Crystal, System, Theory, Remark, Result
"SiO2(101) (α-cristobalite, 4.9 single silanols/nm²)", "band of the Si-O stretch of OH bonded to Si (mixed with the bend of OH bonded to Si; motion of the slab's own bonds; 6 modes per cell) at the reacting site after the step O-SiMe3* + [AlMe2(OiPr)]2 → O-Al2Me3(OiPr)2* + SiMe4 (earlier: SiMe3(NMe2) binds at O-H and loses NMe2 as HNMe2), cell area 1.6 nm²", PBEsol, not checked against measurements; the product may have lower forms, "infrared intensity (per cell, field normal to the surface) 290 km/mol"
adsorbate-free Ir(111), "band of the bend of CH bonded to two C and Ru (mixed with the C-C stretch of CH bonded to two C and Ru; the 4th highest in wavenumber of 6 such; 2 modes per cell) at the reacting site after the step RuCp2 → Ru(C5H5)* + C5H5*, cell area 1.0 nm²", rev-vdW-DF2, not checked against measurements; the product may have lower forms, "infrared intensity (per cell, field normal to the surface) 0.0 km/mol"
(110)-oriented silicon with hydrogen surface termination outside the reaction site, "band of the twist of SiH2 bonded to Cl and Ge (one mode per cell) at the reacting site after the step SiH2Cl2(g) → SiH2Cl* + Cl* (at two bonded surface atoms (bare Si and bare Ge)), cell area 1.3 nm²", PBEsol, "not checked against measurements; the product may have lower forms; rough, from few k-points", "infrared intensity (per cell, summed over both in-plane directions) 15 km/mol"
hydroxyl-terminated bixbyite Y2O3(111) with 3.1 bridging OH groups per square nanometer, "band of the symmetric Si-C stretch of CH3 bonded to Si (one mode per cell) at the reacting site after the step O-H* + SiMe3(NMe2) → O-SiMe3* + HNMe2, cell area 1.9 nm²", PBEsol, not checked against measurements; the product may have lower forms, "infrared intensity (per cell, field normal to the surface) 0.4 km/mol"